Calculated properties

compound	symmetry	case	theory	remark	result
HfZrO4	P21	As on Hf's site, an ordered alloy	r²SCAN with HSE06 band edges	this method missed its lab check on levels	zero phonon line (electron capture at charge +1) 2.91 eV; relaxation energy (electron capture at charge +1) 1.93 eV; mean phonon energy (electron capture at charge +1) 49 meV; lower bound on the Huang Rhys factor (electron capture at charge +1) 39.4; classical barrier to nonradiative capture (electron capture at charge +1) 0.12 eV; emission width at 300 K (electron capture at charge +1) 0.84 eV
ordered Ge₀.₂₅Si₀.₇₅	P4̄m2	substitutional F impurity at the Ge site, atomically ordered alloy	DD-RSH-CAM	this method missed its lab check on levels	zero phonon line (electron capture at charge +1) 0.62 eV
polar orthorhombic hafnium oxide	Pca2₁	substitutional Ru impurity at the Hf site	DD-RSH-CAM	-	zero phonon line (electron capture at charge 0) 3.85 eV; relaxation energy (electron capture at charge 0) 1.00 eV; mean phonon energy (electron capture at charge 0) 72 meV; lower bound on the Huang Rhys factor (electron capture at charge 0) 13.9; classical barrier to nonradiative capture (electron capture at charge 0) 2.02 eV; emission peak if radiative (electron capture at charge 0) 2.85 eV
zinc-blende AlP	F-43m	interstitial Ti	r²SCAN with HSE06 band edges	a lower state may be missing	zero phonon line (electron capture at charge +2) 1.43 eV; relaxation energy (electron capture at charge +2) 0.16 eV; mean phonon energy (electron capture at charge +2) 48 meV; lower bound on the Huang Rhys factor (electron capture at charge +2) 3.3; classical barrier to nonradiative capture (electron capture at charge +2) 2.51 eV; emission width at 300 K (electron capture at charge +2) 0.24 eV
diamond (carbon)	-	Na interstitial	HSE06	the carriers may be the host's own; a lower state may be missing; this method missed its lab check on levels	zero phonon line (hole capture at charge 0) 3.90 eV; relaxation energy (hole capture at charge 0) 1.29 eV; mean phonon energy (hole capture at charge 0) 58 meV; lower bound on the Huang Rhys factor (hole capture at charge 0) 22.1; classical barrier to nonradiative capture (hole capture at charge 0) 1.32 eV; emission peak if radiative (hole capture at charge 0) 2.61 eV
PZT 50/50 (Pb₂ZrTiO₆)	R3m	substitutional Cu impurity at the Ti site	HSE06	this method missed its lab check on levels	zero phonon line (hole capture at charge -3) 2.59 eV; relaxation energy (hole capture at charge -3) 1.58 eV; mean phonon energy (hole capture at charge -3) 34 meV; classical barrier to nonradiative capture (hole capture at charge -3) 0.16 eV; emission peak if radiative (hole capture at charge -3) 1.01 eV; emission width at 300 K (hole capture at charge -3) 0.72 eV
4H-silicon carbide	-	W interstitial	DD-RSH-CAM	a lower state may be missing; this method missed its lab check on levels	zero phonon line (electron capture at charge +2) 2.03 eV; relaxation energy (electron capture at charge +2) 0.50 eV; mean phonon energy (electron capture at charge +2) 72 meV; lower bound on the Huang Rhys factor (electron capture at charge +2) 6.9; classical barrier to nonradiative capture (electron capture at charge +2) 1.19 eV; emission peak if radiative (electron capture at charge +2) 1.54 eV
ordered In₀.₁₂₅Al₀.₈₇₅N	Cm	As interstitial, atomically ordered alloy	r²SCAN with HSE06 band edges	a lower state may be missing	zero phonon line (hole capture at charge 0) 2.27 eV; relaxation energy (hole capture at charge 0) 0.61 eV; mean phonon energy (hole capture at charge 0) 73 meV; lower bound on the Huang Rhys factor (hole capture at charge 0) 8.4; classical barrier to nonradiative capture (hole capture at charge 0) 1.12 eV; emission width at 300 K (hole capture at charge 0) 0.53 eV
tetragonal lead titanate	P4mm	Cr interstitial	r²SCAN with HSE06 band edges	a lower state may be missing	zero phonon line (electron capture at charge +3) 2.14 eV; relaxation energy (electron capture at charge +3) 0.41 eV; mean phonon energy (electron capture at charge +3) 56 meV; lower bound on the Huang Rhys factor (electron capture at charge +3) 7.3; classical barrier to nonradiative capture (electron capture at charge +3) 1.84 eV; emission width at 300 K (electron capture at charge +3) 0.40 eV
zinc selenide (ZnSe)	-	substitutional C impurity at the Zn site	DD-RSH-CAM	-	zero phonon line (hole capture at charge 0) 1.76 eV; relaxation energy (hole capture at charge 0) 0.75 eV; mean phonon energy (hole capture at charge 0) 20 meV; lower bound on the Huang Rhys factor (hole capture at charge 0) 37.2; classical barrier to nonradiative capture (hole capture at charge 0) 0.34 eV; emission peak if radiative (hole capture at charge 0) 1.01 eV
2H-tungsten diselenide	-	substitutional Sr impurity at the W site	DD-RSH-CAM	not converged with the cell's size	zero phonon line (hole capture at charge -2) 1.06 eV; relaxation energy (hole capture at charge -2) 0.02 eV; emission peak if radiative (hole capture at charge -2) 1.03 eV; emission width at 300 K (hole capture at charge -2) 0.08 eV
indium phosphide (InP)	-	substitutional Ta impurity at the In site	r²SCAN+rVV10 with HSE06 band edges	-	zero phonon line (electron capture at charge +2) 0.84 eV; relaxation energy (electron capture at charge +2) 0.14 eV; mean phonon energy (electron capture at charge +2) 27 meV; lower bound on the Huang Rhys factor (electron capture at charge +2) 5.0; classical barrier to nonradiative capture (electron capture at charge +2) 0.93 eV; emission width at 300 K (electron capture at charge +2) 0.21 eV
hexagonal boron nitride	-	Zn interstitial	DD-RSH-CAM	a lower state may be missing; this method missed its lab check on levels	zero phonon line (electron capture at charge +2) 3.43 eV; relaxation energy (electron capture at charge +2) 1.20 eV; mean phonon energy (electron capture at charge +2) 66 meV; lower bound on the Huang Rhys factor (electron capture at charge +2) 18.3; classical barrier to nonradiative capture (electron capture at charge +2) 1.04 eV; emission peak if radiative (electron capture at charge +2) 2.23 eV
arsenic triselenide (As₂Se₃)	C2/m	substitutional O impurity at the Se site, 4i site, CN = 3 (As), mean d = 2.64 Å	r²SCAN+rVV10 with HSE06 band edges	this method missed its lab check on levels	zero phonon line (electron capture at charge -1) 0.75 eV
zinc-blende Ge₀.₅Si₀.₅	-	substitutional Gd impurity at the Si site	HSE06	not converged with the cell's size; a charge may not be stable; not checked against measurements	zero phonon line (electron capture at charge 0) 0.68 eV; relaxation energy (electron capture at charge 0) 0.31 eV; mean phonon energy (electron capture at charge 0) 18 meV; lower bound on the Huang Rhys factor (electron capture at charge 0) 17.1; classical barrier to nonradiative capture (electron capture at charge 0) 0.11 eV; emission peak if radiative (electron capture at charge 0) 0.37 eV
wurtzite cadmium selenide	P6₃mc	substitutional Ti impurity at the Cd site	r²SCAN+rVV10 with HSE06 band edges	this method missed its lab check on levels	zero phonon line (electron capture at charge +2) 0.79 eV; relaxation energy (electron capture at charge +2) 0.29 eV; mean phonon energy (electron capture at charge +2) 23 meV; lower bound on the Huang Rhys factor (electron capture at charge +2) 12.6; classical barrier to nonradiative capture (electron capture at charge +2) 0.21 eV; emission width at 300 K (electron capture at charge +2) 0.30 eV